Computed values

DFT (PBEsol) predicts that La2 O3 in P6/mmm has a calculated width of the largest electronic gap close to EF of 1.548 eV and a calculated HOMO-LUMO energy gap ΔEHL of 1.548 eV. In experiments on La2 O3 (P-3m1), the band gap is 5.5 eV.